Simulation summary

* Si on Hf's site near the interface of HfO2 on Si(001), depth 6.2 Å in a-HfO2 from interface 1, top Si(001) face/HfO2, site bound to 6 O: TASK (remark: one site in one model; shallow levels aren't counted) equilibrium charge state for any Fermi level position in the Si gap 0.00 e